Relaxed structures from a DFT study of the reaction NiCp(NO)* → Ni(Cp)* + NO* on Ni-terminated δ-Ni2Si(100) (axes b < a < c) precovered with 3.8 Cl per nm²

They can include metastable forms and reference structures, such as a clean host or a free molecule. Learned potentials proposed many of the starting structures, and made any amorphous part.

A slab (Cl4Ni48Si24), relaxed in rev-vdW-DF2 with the first 32 atoms held:
76
Lattice="10.2355 0 0 -0.551 10.2207 0 0 0 22.5" pbc="T T F"
Ni 0.311 1.679 6
Ni 7.85 4.234 6
Ni 5.154 6.789 6
Ni 2.457 9.344 6
Ni 4.737 0.949 6.646
Ni 2.041 3.504 6.646
Ni 9.58 6.059 6.646
Ni 6.883 8.614 6.646
Si 9.008 0.055 6.872
Si 6.311 2.61 6.872
Si 3.615 5.165 6.872
Si 0.918 7.72 6.872
Si 2.542 1.332 7.232
Si -0.155 3.887 7.232
Si 7.384 6.443 7.232
Si 4.687 8.998 7.232
Ni 8.507 2.226 7.459
Ni 5.81 4.782 7.459
Ni 3.114 7.337 7.459
Ni 0.417 9.892 7.459
Ni 6.777 0.401 8.104
Ni 4.081 2.956 8.104
Ni 1.384 5.511 8.104
Ni 8.923 8.067 8.104
Ni 0.762 2.154 8.508
Ni 8.3 4.709 8.508
Ni 5.604 7.264 8.508
Ni 2.907 9.819 8.508
Ni 9.268 0.329 9.154
Ni 6.571 2.884 9.154
Ni 3.874 5.439 9.154
Ni 1.178 7.994 9.154
Si 9.832 6.317 9.272
Si 4.993 1.226 9.354
Si 2.302 3.769 9.36
Si 7.138 8.888 9.364
Si 8.728 2.473 9.787
Si 6.032 5.021 9.795
Si 3.373 7.577 9.777
Si 0.654 10.149 9.774
Ni 2.784 1.591 9.926
Ni 0.076 4.131 9.922
Ni 7.63 6.701 9.895
Ni 4.933 9.253 9.93
Ni 1.837 5.898 10.545
Ni 7.187 0.871 10.553
Ni 4.495 3.437 10.574
Ni 9.345 8.552 10.605
Ni 0.324 1.688 11.019
Ni 7.883 4.307 10.998
Ni 5.283 6.853 11.019
Ni 2.467 9.388 11.032
Ni 9.554 6.035 11.496
Ni 4.692 0.887 11.583
Ni 1.95 3.486 11.62
Ni 6.972 8.542 11.649
Si 0.964 7.709 11.839
Si 8.955 0.028 12.065
Si 6.179 2.518 12.188
Ni 3.169 7.296 12.17
Si 2.506 1.324 12.252
Ni 8.419 2.209 12.257
Si -0.182 3.898 12.295
Ni 5.737 4.738 12.297
Si 3.481 5.057 12.292
Si 7.432 6.402 12.282
Si 4.74 8.952 12.267
Ni 0.415 9.874 12.39
Ni 6.749 0.348 12.887
Ni 4.005 2.884 12.916
Ni 1.284 5.637 12.941
Ni 9.182 7.828 13.114
Cl 9.304 3.061 14.216
Cl 6.676 5.663 14.236
Cl 9.619 9.701 14.404
Cl 0.059 6.429 14.627
